Simulation summary

We ran GGA-PBEsol on ZrWSn2Se8 (C2/m, #12) and found that its bulk modulus is 30 GPa.
We ran PET-OMAD-S (machine-learned potential) on SrZn2GaGe (I4mm, #107) and found that its bulk modulus is 58 GPa.
When BaCaAuAg (F-43m, #216) is calculated with HISS, the bulk modulus is 31 GPa.
When SrCa3Cd2O6 (C2) is calculated with GGA-PBEsol, the bulk modulus is 117 GPa.
When WMoRu2 (Pmmm, #47) is calculated with PET-OMAD-S (machine-learned potential), the bulk modulus is 302 GPa.
We ran GGA-PBEsol on Mg3BeSe4 (P-43m) and found that its bulk modulus is 54 GPa.
When BaBiAsO6 (P312, #149) is calculated with GGA-PBEsol, the bulk modulus is 91 GPa.
We ran GGA-PBEsol on ZrPd (P4/nmm, #129) and found that its bulk modulus is 138 GPa.
When LiTa2NbO8 (C2, #5) is calculated with GGA-PBEsol (remark: doubtful: the cell isn't fully relaxed), the bulk modulus is 110 GPa.
When NaRbO2 (Imm2, #44) is calculated with MACE-MPA-0 (machine-learned potential), the bulk modulus is 24 GPa.
When Fe2Ni3Pt (P4/mmm) is calculated with GGA-PBEsol, the bulk modulus is 226 GPa.
When Ca6SeTeS4 (C2, #5) is calculated with GGA-PBEsol, the bulk modulus is 55 GPa.